First-principles data

Calculations on the (201) surface of Hf2Ti3C4 (C2/m) with r²SCAN yield a work function of 3.53 eV.
With r²SCAN, we obtain for the (11-1) surface of Sr2Rh2Sb (C2/c) a work function of 2.75 eV.
Calculations on a (101)-oriented DyNiSn surface (Pnma) (treated as non-magnetic) with r²SCAN yield a work function of 3.24 eV.
With r2SCAN+rVV10, we obtain for a (210)-oriented Pd2AuBi surface (Fm-3m) a work function of 4.63 eV.
Calculations on a (0001)-oriented 2H-niobium ditelluride surface (P63/mmc) with rev-vdW-DF2 yield a work function of 5.29 eV.
With r²SCAN, we obtain for a (10-14)-oriented InGeTe2 surface (R-3m) a work function of 4.43 eV.
With r2SCAN+rVV10, we obtain for a (111)-oriented ThNbGe2 surface (Pnma) a work function of 3.44 eV.
Calculations on a (110)-oriented Sc2TiPt3 surface (P4/mmm) with r²SCAN yield a work function of 3.70 eV.